Simulation summary

r²SCAN+rVV10//rev-vdW-DF2 gives SiH₃SiH₂ on acac-precovered Ir(111) (1.9 acac/nm²) (1.61 nm² cell, acac: acetylacetonate) (remark: the same calculation in rev-vdW-DF2 missed its lab check on clean surfaces; an adsorbed state may be short-lived; only a state on top of the layer, and a chemisorbed one may have been missed) a ΔE_f [SiH₄(g)/H₂(g) reference] of 1.38 eV.

scalar-relativistic MP2 predicts that an isolated neutral W–Tl atom pair (lowest electronic state found, head-on collision, by centre-of-mass energy) (remark: not checked against measurements) has a minimum approach distance at an energy of 300 eV of 1.026 angstrom.

r²SCAN+rVV10 predicts that Pd3 cluster on H-terminated Si(111) (one H per top Si atom) (lowest form found, including any reaction with the surface) (remark: this method missed its lab check; it reacts with the surface, and a lower structure may well be missing; this method wrongly makes the bulk metal magnetic) has an excess energy per atom relative to the bulk metal of 0.74 eV.

PBE0-D4//rev-vdW-DF2 gives the sublimation Ga2(tBu)4(C2H4N)2(s) → Ga2(tBu)4(C2H4N)2(g) (C2H4N has SMILES [CH-]=NC) (molecular crystal, space group P21/c, 2 formula units per primitive cell) (remark: the same calculation in rev-vdW-DF2 missed its lab check on differences between like compounds) an electronic sublimation energy (no vibrational corrections) of 113.2 kJ mol⁻¹, a sublimation enthalpy at 298 K, estimated as the static lattice energy magnitude minus 2RT of 108.3 kJ mol⁻¹ and a D4 dispersion contribution to the static sublimation energy of 127.8 kJ mol⁻¹.